DFT results

NO on unpassivated, bare Cu(100), adsorbed without dissociation, 0.99/nm² by RPBE => closest bonding distance of adsorbate N to surface Cu 2.15 Å